First-principles data

Compound  System  Functional  Remark  Shift in adsorption energy vs. the clean surface (positive if weaker) [eV]
H2 adsorbed on Ru(10-15) precovered with 1.8 chd per nm²  1.69 nm² cell, chd: 1,3-cyclohexadiene  optB88-vdW//rev-vdW-DF2  the same calculation in rev-vdW-DF2 missed its lab check on clean surfaces; an adsorbed state may be short-lived; it may split as it lands; the clean surface's cell may differ in width  0.07
COOH on Cp-precovered Ir(211) (1.6 Cp/nm²)  1.82 nm² cell  r²SCAN+rVV10//rev-vdW-DF2  the same calculation in rev-vdW-DF2 missed its lab check on clean surfaces; the clean surface's cell may differ in width  -0.06
Mo(C6H6) adsorbed on O-precovered Mo(110) with 11.4 O atoms per nm²  1.75 nm² cell  RPBE//rev-vdW-DF2  the same calculation in rev-vdW-DF2 missed its lab check on clean surfaces; the layer rearranges into a higher form than its reference, and a lower one may exist; an adsorbate's ring lies on the surface, and has nearly left its metal; the layer has a lower arrangement that the search missed; the clean surface was searched harder than the layer; the clean surface's cell may differ in width; it binds differently on the clean surface  0.87